Q: What does r2SCAN+rVV10 give for Rb3GePSe7 (space group P-1, triclinic)?
A: The C44 is 11.2 GPa, the C55 is 8.5 GPa, the C66 is 6.6 GPa, the C14 is 0.2 GPa, the C15 is 0.0 GPa and the C16 is 0.6 GPa.

Q: What does DFT-r2SCAN give for GaInCa2S5 (space group Cmc2_1, orthorhombic)?
A: The C11 is 135 GPa, the C12 is 34.9 GPa, the C13 is 23.7 GPa, the C22 is 55.4 GPa, the C23 is 51.3 GPa and the C33 is 63.1 GPa.

Task: estimate the DFT-r2SCAN result for Sn2GaMg6 (space group Immm, orthorhombic).
Answer: C44 33.7 GPa, C55 25.6 GPa and C66 33.7 GPa

Q: What does r2SCAN+rVV10 give for BiPdIn2S6 (space group P21/m) (remark: elastically unstable)?
A: The C11 is 51.6 GPa, the C12 is 16.8 GPa, the C13 is 24.4 GPa, the C22 is 96.5 GPa, the C23 is 25.9 GPa and the C33 is 71.8 GPa.

Q: What does DFT-r2SCAN give for Co2SbTe (space group P-6m2, hexagonal)?
A: The C11 is 149 GPa, the C12 is 49.4 GPa, the C13 is 55.7 GPa, the C33 is 165 GPa and the C44 is 54.0 GPa.

Task: estimate the DFT-r2SCAN result for InPd3Zr2 (space group P-3m1, trigonal).
Answer: C11 206 GPa, C12 122 GPa, C13 103 GPa, C33 194 GPa, C44 27.2 GPa and C14 8.1 GPa

Task: estimate the DFT-r2SCAN result for NdKP4O12 (space group P2_1, monoclinic).
Answer: C46 -3.2 GPa

Task: estimate the r2SCAN+U+rVV10 result for CaCr2F12 (space group P-1).
Answer: C45 4.5 GPa, C46 0.4 GPa and C56 -4.2 GPa

Task: estimate the r2SCAN+U result for CaV2O4 (space group P21/c).
Answer: C46 -3.1 GPa

Task: estimate the DFT-r2SCAN result for Ag2VO2(AsO4) (space group P-1).
Answer: C45 -6.7 GPa, C46 5.0 GPa and C56 -5.9 GPa

Q: What does DFT-r2SCAN give for In2O5P (space group P-1, triclinic)?
A: The C24 is 13.5 GPa, the C25 is -0.2 GPa, the C26 is -5.2 GPa, the C34 is 17.7 GPa, the C35 is 0.0 GPa and the C36 is 11.5 GPa.

Task: estimate the r2SCAN+rVV10 result for ZrCl2 (space group P-1, triclinic).
Answer: C24 -1.0 GPa, C25 0.0 GPa, C26 -4.0 GPa, C34 -7.7 GPa, C35 -8.8 GPa and C36 2.7 GPa

Q: What does r2SCAN+U give for RuMnSr2O6 (space group I4/m, tetragonal)?
A: The C16 is 10.1 GPa.

Q: What does r2SCAN+rVV10 give for C14H11NO (space group P2_1, monoclinic)?
A: The C46 is 1.8 GPa.

Task: estimate the DFT-r2SCAN result for AlGa2Zr2 (space group C2/m, monoclinic).
Answer: C11 218 GPa, C12 91.8 GPa, C13 50.8 GPa, C22 182 GPa, C23 89.8 GPa and C33 214 GPa

Task: estimate the DFT-r2SCAN result for Nb3Se4 (space group C2/m, monoclinic).
Answer: C46 13.1 GPa

Q: What does DFT-r2SCAN give for Pd2Ag3Au4 (space group C2/m)?
A: The C44 is 48.7 GPa, the C55 is 31.2 GPa, the C66 is 51.4 GPa, the C15 is 15.9 GPa, the C25 is -3.0 GPa and the C35 is -12.1 GPa.

Q: What does DFT-r2SCAN give for CaSn2O5 (space group P-1)?
A: The C24 is 17.7 GPa, the C25 is 17.8 GPa, the C26 is 3.3 GPa, the C34 is -17.4 GPa, the C35 is -7.4 GPa and the C36 is 15.6 GPa.

Task: estimate the r2SCAN+rVV10 result for Ba6S5 (space group C2/m).
Answer: C11 63.0 GPa, C12 19.0 GPa, C13 25.8 GPa, C22 63.3 GPa, C23 26.1 GPa and C33 57.1 GPa

Task: estimate the DFT-r2SCAN result for chalcopyrite SnZnP2.
Answer: C11 112 GPa, C12 54.0 GPa, C13 54.1 GPa, C33 114 GPa, C44 57.1 GPa and C66 56.8 GPa

Q: What does DFT-r2SCAN give for Mg5Rh6As (space group Immm)?
A: The C44 is 86.7 GPa, the C55 is 74.0 GPa and the C66 is 77.8 GPa.

Task: estimate the DFT-r2SCAN result for Co3YSi2 (space group Imma, orthorhombic).
Answer: C11 348 GPa, C12 117 GPa, C13 124 GPa, C22 324 GPa, C23 78.7 GPa and C33 339 GPa

Task: estimate the DFT-r2SCAN result for Sr3Ga3Ge2TaO14 (space group P321, trigonal).
Answer: C11 150 GPa, C12 68.2 GPa, C13 73.6 GPa, C33 198 GPa, C44 52.4 GPa and C14 -5.6 GPa

Q: What does r2SCAN+rVV10 give for CsFeS2 (space group Immm) (remark: elastically unstable)?
A: The C11 is 67.6 GPa, the C12 is 7.2 GPa, the C13 is 15.9 GPa, the C22 is 48.7 GPa, the C23 is 6.4 GPa and the C33 is 27.5 GPa.

Task: estimate the DFT-r2SCAN result for Ru3ZrSc2 (space group P-3m1, trigonal).
Answer: C11 262 GPa, C12 113 GPa, C13 129 GPa, C33 244 GPa, C44 89.9 GPa and C14 -23.0 GPa

Task: estimate the DFT-r2SCAN result for SrTiP2O8 (space group C2/m, monoclinic).
Answer: C11 111 GPa, C12 58.8 GPa, C13 28.7 GPa, C22 237 GPa, C23 58.3 GPa and C33 124 GPa

Task: estimate the DFT-r2SCAN result for BaIr4Si4 (space group I4/m).
Answer: C16 -8.7 GPa

Q: What does DFT-r2SCAN give for RuCrNb2 (space group Fm-3m, cubic)?
A: The C11 is 445 GPa, the C12 is 134 GPa and the C44 is 68.1 GPa.

Q: What does DFT-r2SCAN give for Zn2Ag4Ca3 (space group C2/m, monoclinic)?
A: The C44 is 17.3 GPa, the C55 is 18.8 GPa, the C66 is 19.8 GPa, the C15 is -5.3 GPa, the C25 is -10.8 GPa and the C35 is -9.7 GPa.

Q: What does DFT-r2SCAN give for chalcopyrite-type CuPN2?
A: The C11 is 315 GPa, the C12 is 151 GPa, the C13 is 179 GPa, the C33 is 356 GPa, the C44 is 135 GPa and the C66 is 128 GPa.

Q: What does DFT-r2SCAN give for Zn2Pt3Ta (space group P4/mmm, tetragonal)?
A: The C11 is 366 GPa, the C12 is 113 GPa, the C13 is 172 GPa, the C33 is 264 GPa, the C44 is 103 GPa and the C66 is 63.9 GPa.

Q: What does DFT-r2SCAN give for Al8Fe2La (space group Pbam, orthorhombic)?
A: The C11 is 206 GPa, the C12 is 46.5 GPa, the C13 is 38.5 GPa, the C22 is 182 GPa, the C23 is 59.3 GPa and the C33 is 193 GPa.